First-principles data

Ce$_{2}$ONCl [P3m1] by r2SCAN meta-GGA -> formation energy -2.7 eV/atom
Y$_{6}$Ag$_{2}$Ge [P$\bar{6}$2m] by r2SCAN meta-GGA -> mean Bader charge (Y) 1.18 e, mean Bader charge (Ag) -2.24 e, mean Bader charge (Ge) -2.62 e
BaPtGe$_{2}$ [Cmcm] by r2SCAN meta-GGA -> bulk modulus 76 GPa
Rb2LaBiSe4 [P2/m] by r2SCAN+rVV10 -> volume 33 Å³/atom